DFT results

Compound	System	Method	Remark	Molecular adsorption energy (negative if bound) [eV]
clean ruthenium (0001) surface	tetrakis(dimethylamido)hafnium adsorbed on a full inhibitor layer of butylsilane (bound by SiH3(nBu) → SiC4H10* + H2; 6.3 per nm²), 1.57 nm² of surface per supercell	rev-vdW-DF2//r2SCAN+rVV10	not checked against measurements; the reference layer relaxed to a lower form	-0.58
hydroxylated w-ZnO(0001) with 5.6 bridging OH nm⁻²	tricarbonyl(2,3-dimethylbutadiene)ruthenium adsorbed, 1.08 nm² of surface per supercell	rev-vdW-DF2//r2SCAN+rVV10	not checked against measurements; a lower, reacted state exists; the polar slab has an unscreened field	-0.61
OH-terminated amorphous Al₂O₃ (7.2 OH nm⁻²)	MoO2Cl2 adsorbed on a full inhibitor layer of butanoic acid (bound by nPrCOOH + OH* → C4H7O2* + H2O; 4.5 per nm²), less one molecule per cell,, 1.11 nm² of surface per supercell	ωB97M-V//r2SCAN+rVV10	not checked against measurements; one patch of a glass that a learned potential made; the reference layer relaxed to a lower form; the slab has a lower form	-1.21
bare TiN(100)	tricarbonyl(trimethylenemethane)ruthenium adsorbed on a full inhibitor layer of CF3C2H4SH (bound by CF3C2H4SH → C3H4SF3* + ½ H2; 5.6 per nm²), 1.78 nm² cell	optB88-vdW//r2SCAN+rVV10	not checked against measurements	-0.37
bare amorphous HfO2	tricarbonyl(trimethylenemethane)ruthenium adsorbed on a full inhibitor layer of aniline (bound by aniline → C6H6N* + H*; 1.7 per nm²), less one molecule per cell,, 1.19 nm² cell	HSE06-D3(BJ)//r2SCAN+rVV10	not checked against measurements; one patch of a glass that a learned potential made; the reference layer relaxed to a lower form	-1.14
wurtzite-structure (B4) CoO(0001) with 5.7 bridging OH per nm², standing in for the native oxide of cobalt	MoO2Cl2 adsorbed on a full inhibitor layer of butanethiol (bound by BuSH + OH* → C4H9S* + H2O; 5.7 per nm²), 1.40 nm² of surface per supercell	optB88-vdW//r2SCAN+rVV10	not checked against measurements; this method nearly closes the oxide's gap	-0.45
bare cubic-phase TaN(100) with a distortion	MoO2Cl2 adsorbed on a full inhibitor layer of pyridine (bound by pyridine → C5H4N* + ½ H2; 5.2 per nm²), 1.54 nm² of surface per supercell	optB88-vdW//r2SCAN+rVV10	not checked against measurements; the adsorbed precursor is ionized, so this holds only at about one per cell; the ideal slab's distortion is peculiar to this cell; the reference layer relaxed to a lower form	-1.21
clean copper (111) surface	dicobalt hexacarbonyl tert-butylacetylene adsorbed, 1.48 nm² of surface per supercell	RPBE//r2SCAN+rVV10	not checked against measurements; a lower, reacted state exists; the adsorbed molecule has a nearly broken bond	2.03
clean cobalt (0001) surface	bis(cyclopentadienyl)cobalt adsorbed on a full inhibitor layer of acetic acid (bound by AcOH → C2H3O2* + ½ H2; 6.8 per nm²), 1.47 nm² of surface per supercell	r2SCAN+rVV10	not checked against measurements	-0.35
amorphous MoO3 with 4.1 OH per nm² (a model of molybdenum's native oxide)	MoO2Cl2 adsorbed on a full inhibitor layer of acetic acid (bound by AcOH + OH* → C2H3O2* + H2O; 4.1 per nm²), less one molecule per cell,, 1.46 nm² cell	ωB97M-V//r2SCAN+rVV10	not checked against measurements; a structure isn't fully relaxed; one patch of a glass that a learned potential made; the reference layer relaxed to a lower form	-0.65
W(110), with half a layer of O in threefold hollows (2×1)	MoCl5 adsorbed on a full inhibitor layer of aniline (bound by aniline → C6H6N* + ½ H2; 3.5 per nm²), less one molecule per cell,, 1.70 nm² cell	rev-vdW-DF2//r2SCAN+rVV10	not checked against measurements	-1.92
OH-terminated amorphous SiO₂ (4.1 OH nm⁻²)	MoO2Cl2 adsorbed on a full inhibitor layer of (dimethylamino)dimethyl(octyl)silane (bound by SiMe2(nOct)(NMe2) + H* → SiC10H23* + C2H7N; 2.8 per nm²), 1.45 nm² of surface per supercell	ωB97M-V//r2SCAN+rVV10	not checked against measurements; one patch of a glass that a learned potential made; the slab has a lower form	-0.73
clean rhodium (111) surface	MoO2Cl2 adsorbed on a full inhibitor layer of (dimethylamino)trimethylsilane (bound by SiMe3(NMe2) → SiC5H14N* + ½ H2; 2.0 per nm²), 0.99 nm² of surface per supercell	optB88-vdW//r2SCAN+rVV10	not checked against measurements; its electronic state is in doubt; r2SCAN+rVV10's magnetism here may be an artefact	-1.72
amorphous Si3N4 with 4.3 NH2 and 4.3 NH per nm²	H2O adsorbed on a full inhibitor layer of butanoic acid (bound by nPrCOOH + NH2* → C4H7O2* + NH3; 4.3 per nm²), 1.16 nm² cell	HSE06-D3(BJ)//r2SCAN+rVV10	r2SCAN+rVV10 missed its lab check on layers' densities and losses; one patch of a glass that a learned potential made; the slab has a lower form	-0.65
clean molybdenum (110) surface	MoCl5 adsorbed on a full inhibitor layer of FC6H4NH2 (bound by FC6H4NH2 → C6H5NF* + ½ H2; 2.6 per nm²), less one molecule per cell,, 1.54 nm² of surface per supercell	r2SCAN+rVV10	not checked against measurements; its electronic state is in doubt	-5.32
GaN(0001) surface terminated by OH on three quarters of the top Ga and by H₂O on the remaining quarter	bis(ethylcyclopentadienyl)ruthenium adsorbed, 1.05 nm² of surface per supercell	optB88-vdW//r2SCAN+rVV10	not checked against measurements; the polar slab has an unscreened field; the slab has a lower form	-1.00